Relaxed structures from a DFT study of an O vacancy near the interface of amorphous La2O3 on amorphous HfO2

They can include metastable forms and reference structures, such as a clean host or a free molecule. Learned potentials proposed many of the starting structures, and made any amorphous part.

A periodic cell (Hf40La36O133, charge -1, net moment 1 μB), relaxed in r2SCAN:
209
Lattice="11 0 0 0 11 0 0 0 24.8596" pbc="T T T"
La 1.971 9.157 0.087
O 4.436 6.165 0.28
Hf 9.661 7.096 0.342
O 8.285 2.169 0.364
La 1.236 4.684 0.351
O 0.585 7.342 0.849
O 0.712 10.812 0.885
La 7.625 10.555 0.952
La 4.334 1.958 1.11
O 0.31 3.009 1.494
La 7.551 4.358 1.49
O 8.88 8.501 1.457
O 5.899 8.582 1.577
O 9.496 5.609 1.716
O 2.882 8.532 2.045
O 5.968 0.612 2.237
O 3.61 3.84 2.326
La 3.993 6.053 2.848
La 0.686 0.801 2.98
O 6.328 5.728 3.02
O 3.199 0.852 3.136
La 4.522 9.8 3.218
O 9.402 0.147 3.337
La 0.712 7.982 3.289
La 7.649 7.717 3.43
O 8.11 3.471 3.546
La 10.544 4.293 3.688
O 1.512 5.899 3.741
La 7.476 1.225 4.036
La 3.377 2.821 4.521
O 9.695 7.851 4.471
O 6.583 9.476 4.471
O 1.044 10.018 4.471
O 0.885 2.583 4.553
O 3.882 8.169 4.924
O 4.208 4.961 5.022
O 5.688 2.29 5.244
La 6.532 4.534 5.321
La 9.821 10.07 5.69
O 7.263 6.725 5.76
O 9.941 4.416 5.851
O 8.421 0.899 6.179
La 2.617 10.593 6.213
La 2.534 6.47 6.301
La 5.635 8.297 6.533
O 0.579 7.67 6.563
O 2.743 1.989 6.739
La 9.521 6.577 6.673
La 0.366 2.693 6.942
O 5.065 10.561 7.086
O 0.506 10.936 7.173
La 6.595 1.334 7.487
O 1.616 4.59 7.628
O 9.052 8.848 7.661
O 2.995 8.855 7.744
O 6.347 3.726 7.769
O 4.229 5.969 7.827
La 3.849 3.577 8.191
La 0.63 8.928 8.536
O 9.565 5.872 8.958
O 5.816 8.208 9.048
La 4.371 10.082 9.332
O 0.398 2.45 9.372
O 4.424 1.496 9.493
La 7.682 4.662 9.538
O 7.112 0.069 9.596
La 7.984 8.935 9.71
La 0.613 5.037 9.942
La 4.048 6.683 9.95
O 1.748 7.181 9.991
O 2.08 10.397 10.021
La 9.683 1.012 10.171
O 2.895 4.104 10.342
O 10.212 9.619 10.398
La 2.113 1.528 10.667
O 5.91 4.106 11.128
La 6.129 1.712 11.258
O 3.968 8.625 11.572
La 1.359 8.873 11.759
O 8.128 5.581 11.947
O 8.387 1.159 12.125
O 0.109 1.376 12.225
O 4.468 5.911 12.327
O 10.869 7.096 12.347
O 3.836 1.637 12.365
O 0.994 4.659 12.442
O 7.666 9.477 12.35
La 3.205 3.947 12.738
Hf 6.416 5.085 12.839
La 9.59 3.286 12.933
La 8.741 7.597 13.073
Hf 4.297 7.707 13.308
O 2.041 10.681 13.265
O 7.194 3.231 13.376
O 6.035 0.713 13.61
O 6.308 7.149 13.642
O 2.297 7.474 13.574
Hf 8.052 10.937 13.609
Hf 0.803 6.164 13.825
Hf 3.873 0.357 13.984
Hf 0.409 0.588 14.097
O 9.886 9.876 14.115
O 4.457 9.434 14.436
O 5.251 4.355 14.486
O 9.598 1.527 14.559
O 1.382 2.245 14.65
O 10.637 4.556 14.732
O 2.432 5.014 14.888
O 7.938 5.801 14.889
Hf 6.3 2.392 14.973
O 10.349 7.238 15.013
O 4.217 1.962 15.08
O 4.515 7.043 15.465
O 7.686 8.932 15.454
O 7.523 0.735 15.672
Hf 6.602 7.099 15.74
O 2.77 10.854 15.929
Hf 1.17 3.686 15.965
O 8.099 3.289 16.08
Hf 4.161 4.876 16.121
Hf 9.759 8.925 16.052
Hf 9.44 5.421 16.178
O 0.012 10.996 16.187
Hf 3.996 9.085 16.416
O 5.168 0.006 16.528
Hf 9.309 1.432 16.668
O 5.479 2.998 16.881
O 2.947 3.417 16.883
O 0.445 5.667 16.888
O 8.759 7.179 17.072
Hf 6.873 10.225 17.057
Hf 3.795 1.507 17.176
O 10.71 2.902 17.162
O 5.971 5.557 17.209
O 2.264 8.358 17.168
O 5.795 8.418 17.241
O 8.868 10.423 17.439
Hf 1.477 10.328 17.544
O 3.376 6.038 17.629
O 10.888 8.909 17.738
Hf 7.137 3.645 17.867
O 1.873 1.359 18.044
O 8.79 4.865 18.067
O 7.923 1.795 18.214
Hf 1.458 6.618 18.293
O 3.515 10.284 18.287
O 1.448 4.502 18.999
Hf 4.87 6.248 18.959
O 6.286 10.306 19.004
O 10.148 1.034 19.125
O 4.641 1.675 19.147
Hf 0.598 2.623 19.16
Hf 8.917 6.515 19.193
O 8.495 8.499 19.232
Hf 9.884 9.995 19.33
O 0.962 10.277 19.566
O 6.876 6.501 19.651
O 10.883 6.945 19.654
O 4.484 4.552 19.827
O 7.062 3.415 19.873
Hf 4.501 10.776 19.952
O 2.738 6.639 20.083
O 4.806 7.939 20.078
Hf 6.71 8.613 20.167
O 9.967 3.284 20.315
Hf 8.466 1.843 20.355
O 1.744 2.595 20.832
Hf 5.285 2.832 20.789
Hf 2.454 4.673 20.813
O 8.515 10.742 20.797
O 3.183 9.642 21.172
O 9.088 5.851 21.29
O 10.364 9.097 21.251
O 5.768 9.942 21.424
O 0.668 5.195 21.501
Hf 1.249 9.927 21.478
O 6.731 1.667 21.637
O 4.147 1.048 21.66
Hf 3.639 7.636 21.845
O 7.595 7.935 21.817
Hf 10.841 7.008 21.945
O 3.748 3.496 22.012
Hf 10.131 4.028 22.278
O 6.133 4.23 22.304
O 9.11 2.18 22.419
O 1.562 8.104 22.433
Hf 7.373 5.93 22.494
O 3.008 5.836 22.581
Hf 8.59 9.56 22.553
O 1.098 0.43 22.679
O 5.4 6.682 22.675
Hf 2.495 2.008 22.804
Hf 5.013 10.704 23.137
O 0.667 3.117 23.359
O 8.409 4.384 23.417
O 9.736 8.082 23.383
Hf 7.27 2.555 23.499
Hf 4.522 4.766 23.611
O 10.626 5.729 23.659
O 4.129 8.81 23.655
O 6.722 9.43 23.846
O 9.088 10.728 23.99
O 3.367 0.571 24.126
O 6.066 0.983 24.201
O 3.085 3.384 24.352
O 7.439 6.618 24.444
La 10.489 1.432 24.57
Hf 5.706 7.746 24.655
O 5.854 3.62 24.769

A periodic cell (Hf40La36O133, charge +2), relaxed in r2SCAN:
209
Lattice="11 0 0 0 11 0 0 0 24.8596" pbc="T T T"
La 2.003 9.253 0.074
Hf 9.678 7.17 0.243
O 4.452 6.205 0.301
O 8.262 2.218 0.356
La 1.202 4.8 0.401
O 0.579 7.472 0.778
La 7.605 10.633 0.878
O 0.843 10.956 0.942
La 4.508 2.013 0.988
La 7.614 4.382 1.396
O 8.932 8.621 1.363
O 0.251 3.061 1.52
O 5.977 8.608 1.54
O 9.46 5.75 1.696
O 2.856 8.632 2.089
O 5.942 0.584 2.344
O 4.049 3.616 2.535
La 4.027 5.914 2.83
O 1.556 5.632 3.01
La 0.733 0.651 3.109
O 6.427 5.785 3.108
La 7.821 7.709 3.185
La 0.764 7.816 3.22
La 4.621 9.662 3.294
O 9.411 0.127 3.361
O 8.125 3.451 3.477
La 10.592 4.179 3.608
O 3.172 0.441 3.977
La 7.571 1.249 4.054
O 9.701 7.507 4.482
O 0.864 9.788 4.505
O 0.985 2.528 4.557
O 6.737 9.174 4.627
La 3.478 2.687 4.664
O 3.895 8.089 5.016
O 4.214 4.989 5.069
La 6.588 4.543 5.156
O 5.833 2.365 5.516
La 9.766 9.871 5.709
O 10.023 4.182 5.84
La 2.611 10.4 6.138
O 8.499 0.792 6.192
La 2.769 6.335 6.57
O 0.768 7.421 6.57
La 5.736 8.138 6.566
O 7.246 6.129 6.714
La 9.679 6.303 6.72
O 2.736 1.783 6.801
La 0.383 2.51 6.931
O 5.065 10.311 7.146
O 0.482 10.779 7.148
La 6.62 1.052 7.485
O 1.654 4.429 7.73
O 9.184 8.602 7.718
O 3.199 8.352 7.927
O 4.553 5.455 8.139
La 3.831 3.247 8.374
La 0.695 8.77 8.501
O 6.552 3.02 8.75
O 9.426 5.523 8.964
La 7.098 5.207 9.146
O 5.947 7.884 9.144
La 4.359 9.853 9.414
O 0.118 2.379 9.523
O 7.428 10.964 9.507
O 4.374 1.201 9.597
La 8.041 8.675 9.751
La 0.557 4.882 9.916
O 2.057 10.269 9.949
O 1.638 7.012 10.02
La 3.909 6.54 10.063
La 9.681 0.646 10.243
O 2.788 3.828 10.422
O 10.283 9.427 10.405
La 2.07 1.357 10.815
La 6.1 1.923 11.113
O 5.788 4.224 11.132
O 7.682 6.22 11.522
O 3.873 8.553 11.548
La 1.296 8.834 11.787
O 8.375 1.401 12.018
O 0.065 1.162 12.264
O 3.893 1.663 12.324
O 7.805 9.702 12.273
O 0.888 4.61 12.44
O 4.353 5.918 12.39
O 10.772 7.069 12.363
La 3.164 3.887 12.843
Hf 6.403 5.259 12.758
La 9.836 3.177 12.985
La 8.681 7.756 13.095
O 2.125 10.782 13.161
O 7.327 3.477 13.31
Hf 4.206 7.721 13.345
Hf 8.098 0.144 13.573
O 6.108 0.891 13.552
O 6.222 7.278 13.649
O 2.19 7.537 13.619
Hf 0.724 6.183 13.843
Hf 3.97 0.426 13.975
Hf 0.526 0.521 14.224
O 9.93 9.919 14.152
O 5.267 4.454 14.449
O 4.44 9.474 14.388
O 9.621 1.524 14.536
O 1.258 2.363 14.571
O 10.572 4.583 14.738
O 7.913 5.924 14.786
Hf 6.34 2.602 14.888
O 2.385 5.059 14.875
O 4.188 2.097 14.996
O 10.316 7.271 15.023
O 7.65 9.014 15.413
O 4.442 7.096 15.464
O 7.512 0.857 15.642
Hf 6.557 7.182 15.72
O 2.647 10.924 15.816
O 8.073 3.416 16.044
Hf 1.129 3.757 16.004
Hf 4.142 4.936 16.1
Hf 9.355 5.466 16.141
Hf 9.706 8.951 16.069
O 10.977 0.09 16.243
O 5.09 0.077 16.363
Hf 3.94 9.141 16.368
Hf 9.286 1.477 16.706
O 5.463 3.082 16.819
O 2.927 3.474 16.854
O 0.396 5.698 16.866
O 8.671 7.229 17.035
Hf 6.815 10.33 16.972
Hf 3.784 1.589 17.13
O 10.671 2.958 17.159
O 5.938 5.63 17.182
O 2.233 8.417 17.177
O 5.742 8.518 17.175
O 8.806 10.461 17.413
O 3.339 6.069 17.612
Hf 1.456 10.394 17.55
O 10.857 8.968 17.735
Hf 7.094 3.719 17.859
O 1.866 1.437 18.005
O 8.755 4.919 18.051
O 7.865 1.864 18.184
O 3.507 10.386 18.195
Hf 1.428 6.656 18.269
Hf 4.831 6.298 18.944
O 6.246 10.371 18.929
O 10.09 1.103 19.027
O 1.428 4.535 18.978
O 4.632 1.747 19.095
Hf 0.586 2.664 19.155
Hf 8.885 6.558 19.184
O 8.488 8.544 19.217
Hf 9.852 10.059 19.302
O 6.844 6.554 19.623
O 10.865 6.985 19.635
O 0.931 10.403 19.554
O 4.456 4.6 19.818
O 7.036 3.477 19.86
Hf 4.474 10.845 19.9
O 4.779 7.996 20.044
O 2.713 6.685 20.059
Hf 6.686 8.676 20.11
Hf 8.441 1.909 20.318
O 9.957 3.321 20.309
O 1.727 2.642 20.835
Hf 5.254 2.884 20.77
Hf 2.436 4.717 20.798
O 8.495 10.816 20.759
O 3.158 9.701 21.112
O 10.356 9.167 21.208
O 9.071 5.9 21.268
O 5.75 10.014 21.36
O 0.652 5.239 21.483
Hf 1.232 10.003 21.461
O 4.13 1.109 21.616
O 6.711 1.719 21.616
Hf 3.611 7.701 21.805
O 7.557 8.005 21.775
Hf 10.84 7.065 21.886
O 3.73 3.549 22.025
Hf 10.134 4.073 22.276
O 6.127 4.284 22.285
O 9.095 2.234 22.404
O 1.548 8.173 22.401
Hf 7.361 5.995 22.46
Hf 8.576 9.627 22.505
O 2.997 5.899 22.559
O 1.111 0.469 22.715
O 5.382 6.738 22.666
Hf 2.47 2.078 22.819
Hf 5.016 10.765 23.076
O 9.701 8.119 23.296
Hf 7.285 2.621 23.433
O 0.658 3.159 23.369
O 8.403 4.445 23.419
Hf 4.502 4.84 23.582
O 10.628 5.789 23.648
O 4.125 8.883 23.617
O 6.712 9.5 23.802
O 9.122 10.761 23.965
O 3.405 0.649 24.101
O 6.091 1.03 24.177
O 3.085 3.478 24.409
O 7.437 6.686 24.415
La 10.51 1.484 24.613
Hf 5.7 7.801 24.606
O 5.863 3.675 24.738

A periodic cell (Hf40La36O133, charge +2), relaxed in r2SCAN:
209
Lattice="11 0 0 0 11 0 0 0 24.8596" pbc="T T T"
La 1.992 9.171 0.117
La 1.26 4.727 0.261
O 4.452 6.17 0.315
Hf 9.709 7.126 0.309
O 8.287 2.186 0.37
O 0.616 7.337 0.885
La 7.607 10.608 0.862
O 0.751 10.853 0.894
La 4.396 1.937 1.105
O 8.92 8.591 1.361
O 0.328 3.077 1.506
La 7.584 4.361 1.458
O 5.931 8.582 1.575
O 9.418 5.735 1.77
O 2.892 8.559 2.114
O 6.019 0.572 2.309
O 3.862 3.764 2.437
La 4.073 5.99 2.886
La 0.752 0.738 3.017
O 3.242 0.783 3.24
O 6.436 5.768 3.187
La 7.799 7.728 3.221
La 4.587 9.749 3.265
O 9.474 0.054 3.449
La 0.826 7.906 3.381
O 8.172 3.442 3.506
La 10.621 4.261 3.643
O 1.635 5.828 3.794
La 7.609 1.235 4.014
O 9.683 7.67 4.524
O 1.056 9.963 4.538
O 0.951 2.55 4.567
La 3.45 2.749 4.574
O 6.636 9.198 4.595
O 3.829 8.171 5.039
O 4.303 4.946 5.1
O 5.794 2.254 5.324
La 6.624 4.468 5.287
La 9.83 9.965 5.725
O 9.98 4.263 5.829
O 8.49 0.836 6.205
La 2.617 10.42 6.26
La 2.643 6.351 6.38
O 0.72 7.604 6.535
La 5.68 8.16 6.554
O 7.252 6.244 6.699
La 9.672 6.402 6.702
O 2.753 1.851 6.768
La 0.378 2.579 6.914
O 5.069 10.369 7.159
O 0.513 10.847 7.227
La 6.577 1.141 7.431
O 1.577 4.508 7.688
O 9.162 8.703 7.767
O 3.093 8.578 7.92
O 4.397 5.673 8.029
O 6.389 3.385 8.102
La 3.853 3.382 8.295
La 0.651 8.811 8.553
O 9.415 5.577 8.93
La 7.09 5.334 9.068
O 5.923 7.951 9.141
La 4.328 9.927 9.42
O 7.415 0.16 9.547
O 0.119 2.455 9.545
O 4.428 1.307 9.564
La 7.987 8.822 9.753
La 0.53 4.937 9.911
La 3.851 6.601 10.017
O 1.601 7.078 10.024
O 2.029 10.356 10.008
La 9.728 0.694 10.262
O 2.812 3.943 10.388
O 10.249 9.462 10.474
La 2.086 1.458 10.781
O 5.915 4.154 11.029
La 6.106 1.847 11.216
O 7.704 6.22 11.523
O 3.876 8.584 11.55
La 1.296 8.876 11.824
O 8.406 1.377 12.06
O 0.104 1.208 12.27
O 3.886 1.668 12.339
O 4.41 5.903 12.32
O 7.753 9.697 12.286
O 0.891 4.604 12.44
O 10.786 7.07 12.367
Hf 6.422 5.229 12.702
La 3.161 3.918 12.835
La 9.837 3.18 13.007
La 8.688 7.752 13.078
O 2.123 10.77 13.203
O 7.318 3.452 13.303
Hf 4.238 7.707 13.323
Hf 8.116 0.116 13.604
O 6.106 0.881 13.558
O 6.241 7.25 13.639
O 2.225 7.497 13.59
Hf 0.734 6.181 13.844
Hf 3.961 0.411 13.997
O 9.926 9.918 14.138
Hf 0.534 0.537 14.241
O 5.265 4.44 14.428
O 4.442 9.456 14.384
O 9.636 1.521 14.558
O 1.279 2.361 14.596
O 10.591 4.579 14.748
O 7.938 5.911 14.785
Hf 6.343 2.592 14.901
O 2.398 5.047 14.877
O 4.204 2.078 15.018
O 10.338 7.271 15.025
O 4.457 7.077 15.45
O 7.663 9 15.412
O 7.52 0.836 15.647
Hf 6.57 7.16 15.71
O 2.668 10.914 15.837
O 8.079 3.4 16.049
Hf 1.144 3.757 16.026
Hf 4.16 4.921 16.1
Hf 9.369 5.46 16.148
Hf 9.721 8.94 16.073
O 10.987 0.053 16.243
O 5.101 0.053 16.376
Hf 3.951 9.116 16.369
Hf 9.294 1.459 16.724
O 5.475 3.073 16.828
O 2.944 3.46 16.864
O 0.407 5.687 16.878
O 8.688 7.219 17.04
Hf 6.823 10.304 16.985
Hf 3.794 1.569 17.144
O 10.685 2.935 17.165
O 5.952 5.615 17.175
O 2.24 8.396 17.174
O 5.753 8.493 17.169
O 8.814 10.44 17.423
O 3.353 6.056 17.614
Hf 1.468 10.367 17.564
O 10.866 8.947 17.744
Hf 7.109 3.704 17.87
O 1.878 1.411 18.016
O 8.769 4.903 18.054
O 7.871 1.845 18.191
O 3.517 10.35 18.212
Hf 1.441 6.633 18.287
O 6.253 10.335 18.942
O 10.102 1.075 19.028
O 1.437 4.514 18.982
Hf 4.843 6.276 18.951
O 4.645 1.715 19.109
Hf 0.596 2.639 19.162
Hf 8.896 6.538 19.196
O 8.496 8.521 19.231
Hf 9.861 10.032 19.313
O 6.854 6.533 19.613
O 10.874 6.963 19.648
O 0.941 10.367 19.569
O 4.472 4.575 19.819
O 7.051 3.455 19.872
Hf 4.484 10.811 19.917
O 2.724 6.654 20.077
O 4.79 7.962 20.07
Hf 6.694 8.647 20.131
Hf 8.445 1.879 20.34
O 9.963 3.295 20.308
O 1.745 2.617 20.829
Hf 5.272 2.86 20.779
Hf 2.446 4.688 20.811
O 8.509 10.784 20.771
O 3.17 9.665 21.136
O 10.362 9.127 21.226
O 9.077 5.869 21.283
O 5.76 9.987 21.378
O 0.659 5.215 21.493
Hf 1.243 9.964 21.475
O 4.137 1.077 21.633
O 6.72 1.695 21.63
Hf 3.619 7.657 21.837
O 7.569 7.963 21.791
Hf 10.844 7.038 21.91
O 3.749 3.525 22.02
Hf 10.12 4.051 22.266
O 6.141 4.249 22.308
O 9.099 2.214 22.407
O 1.555 8.135 22.427
Hf 7.372 5.963 22.499
Hf 8.595 9.581 22.514
O 2.996 5.855 22.597
O 1.103 0.458 22.689
O 5.39 6.695 22.687
Hf 2.507 2.023 22.805
Hf 5.015 10.725 23.105
O 0.67 3.144 23.349
O 9.731 8.096 23.349
O 8.414 4.412 23.437
Hf 7.274 2.585 23.476
Hf 4.533 4.784 23.611
O 4.121 8.835 23.64
O 10.631 5.758 23.659
O 6.707 9.457 23.818
O 9.102 10.767 23.936
O 3.385 0.587 24.115
O 6.069 1.002 24.199
O 3.106 3.392 24.38
O 7.436 6.65 24.446
La 10.51 1.456 24.573
Hf 5.699 7.763 24.636
O 5.867 3.636 24.774

A periodic cell (Hf40La36O133, charge +2), relaxed in r2SCAN:
209
Lattice="11 0 0 0 11 0 0 0 24.8596" pbc="T T T"
La 1.971 9.25 0.052
Hf 9.657 7.149 0.249
O 4.458 6.199 0.322
O 8.263 2.231 0.363
La 1.201 4.811 0.387
O 0.559 7.462 0.799
La 7.613 10.644 0.855
O 0.725 10.892 0.889
La 4.46 1.96 1.105
O 8.902 8.617 1.338
La 7.519 4.396 1.441
O 0.299 3.026 1.529
O 5.926 8.612 1.559
O 9.433 5.714 1.685
O 2.862 8.622 2.069
O 6.047 0.567 2.348
O 4.352 3.706 2.567
La 4.07 5.993 2.835
La 0.78 0.706 3.019
O 1.589 5.63 2.98
O 6.461 5.869 3.176
La 0.823 7.836 3.227
La 7.833 7.787 3.205
La 4.585 9.743 3.235
O 3.261 0.78 3.268
O 9.457 0.084 3.447
O 8.12 3.456 3.494
La 10.589 4.188 3.575
La 7.605 1.234 4.071
O 1.007 2.54 4.54
O 9.742 7.594 4.475
O 1.058 9.869 4.486
La 3.483 2.734 4.6
O 6.736 9.268 4.624
O 3.919 8.131 4.991
O 4.184 5.017 5.09
La 6.566 4.538 5.154
O 5.824 2.344 5.516
La 9.853 9.912 5.687
O 10.063 4.209 5.816
O 8.576 0.821 6.232
La 2.646 10.356 6.218
La 5.771 8.181 6.514
La 2.783 6.347 6.591
O 0.772 7.415 6.56
O 2.771 1.753 6.738
O 7.246 6.141 6.695
La 9.674 6.323 6.696
La 0.403 2.523 6.891
O 5.101 10.326 7.154
O 0.555 10.732 7.177
La 6.66 1.057 7.484
O 1.681 4.406 7.706
O 9.182 8.623 7.707
O 3.136 8.487 7.856
O 4.545 5.455 8.15
La 3.845 3.231 8.34
La 0.667 8.738 8.529
O 6.546 3.033 8.736
O 9.443 5.533 8.942
La 7.11 5.215 9.139
O 5.928 7.889 9.135
La 4.355 9.838 9.422
O 0.138 2.376 9.511
O 7.437 10.98 9.518
O 4.369 1.193 9.596
La 8.027 8.692 9.737
La 0.576 4.863 9.902
O 1.679 6.984 9.985
O 2.048 10.259 9.979
La 3.936 6.484 10.113
La 9.697 0.647 10.252
O 2.811 3.836 10.414
O 10.266 9.416 10.427
La 2.081 1.359 10.812
La 6.099 1.928 11.114
O 5.802 4.237 11.128
O 7.684 6.222 11.521
O 3.879 8.53 11.553
La 1.311 8.835 11.801
O 8.377 1.4 12.019
O 0.072 1.171 12.265
O 3.897 1.658 12.327
O 7.794 9.701 12.277
O 0.895 4.606 12.438
O 4.355 5.901 12.421
O 10.788 7.068 12.361
Hf 6.413 5.257 12.77
La 3.157 3.87 12.867
La 9.837 3.177 12.99
La 8.689 7.759 13.082
O 2.126 10.78 13.166
O 7.326 3.47 13.31
Hf 4.212 7.715 13.362
Hf 8.096 0.143 13.575
O 6.107 0.89 13.555
O 2.194 7.535 13.631
O 6.228 7.278 13.654
Hf 0.727 6.181 13.848
Hf 3.972 0.423 13.985
O 9.931 9.92 14.149
Hf 0.528 0.525 14.23
O 4.439 9.47 14.395
O 9.623 1.524 14.538
O 5.273 4.45 14.459
O 1.262 2.366 14.577
O 10.575 4.58 14.74
O 7.914 5.918 14.777
Hf 6.338 2.599 14.895
O 2.385 5.057 14.882
O 4.184 2.1 14.998
O 10.314 7.269 15.02
O 7.647 9.021 15.41
O 4.449 7.092 15.473
O 7.511 0.86 15.643
Hf 6.568 7.183 15.727
O 2.644 10.921 15.817
O 8.072 3.419 16.048
Hf 1.129 3.758 16.017
Hf 4.147 4.935 16.11
Hf 9.351 5.459 16.141
Hf 9.701 8.95 16.064
O 10.974 0.092 16.244
O 5.087 0.079 16.36
Hf 3.939 9.138 16.377
Hf 9.284 1.478 16.71
O 5.463 3.076 16.826
O 2.929 3.474 16.862
O 0.392 5.696 16.869
O 8.652 7.224 17.023
Hf 6.811 10.335 16.978
Hf 3.781 1.587 17.141
O 10.667 2.958 17.163
O 5.936 5.627 17.191
O 2.232 8.414 17.185
O 5.746 8.521 17.178
O 8.803 10.462 17.412
O 3.338 6.067 17.619
Hf 1.452 10.39 17.55
O 10.849 8.966 17.729
Hf 7.093 3.715 17.867
O 1.861 1.436 18.006
O 8.751 4.92 18.054
O 7.861 1.861 18.186
O 3.504 10.389 18.197
Hf 1.425 6.646 18.28
O 6.235 10.374 18.932
O 10.085 1.101 19.034
O 1.424 4.534 18.983
Hf 4.824 6.288 18.958
O 4.622 1.746 19.107
Hf 0.582 2.662 19.165
Hf 8.877 6.558 19.19
O 8.475 8.542 19.211
Hf 9.844 10.056 19.298
O 6.836 6.548 19.628
O 10.856 6.988 19.633
O 0.923 10.398 19.55
O 4.443 4.592 19.834
O 7.027 3.467 19.868
Hf 4.465 10.845 19.911
O 2.707 6.677 20.071
O 4.771 7.989 20.052
Hf 6.673 8.677 20.111
Hf 8.432 1.906 20.332
O 9.949 3.323 20.306
O 1.724 2.642 20.839
Hf 5.245 2.882 20.789
Hf 2.427 4.711 20.817
O 8.482 10.81 20.751
O 3.148 9.695 21.111
O 10.346 9.164 21.206
O 9.062 5.904 21.267
O 5.739 10.014 21.366
O 0.639 5.245 21.48
Hf 1.224 10.003 21.457
O 4.119 1.107 21.63
O 6.701 1.715 21.636
Hf 3.602 7.692 21.818
O 7.541 7.999 21.773
Hf 10.829 7.069 21.89
O 3.719 3.543 22.051
Hf 10.119 4.079 22.27
O 6.109 4.287 22.282
O 9.089 2.241 22.401
O 1.537 8.175 22.408
Hf 7.344 5.991 22.46
Hf 8.567 9.619 22.494
O 2.983 5.893 22.581
O 1.101 0.474 22.704
O 5.367 6.736 22.68
Hf 2.47 2.071 22.843
Hf 5.005 10.77 23.092
O 9.692 8.12 23.304
O 0.659 3.172 23.362
O 8.391 4.448 23.408
Hf 7.266 2.622 23.459
Hf 4.498 4.819 23.612
O 10.62 5.792 23.646
O 4.112 8.881 23.621
O 6.699 9.495 23.805
O 9.095 10.792 23.921
O 3.379 0.632 24.115
O 6.065 1.028 24.209
O 7.42 6.684 24.417
O 3.081 3.468 24.453
La 10.488 1.497 24.578
Hf 5.69 7.806 24.61
O 5.86 3.664 24.73
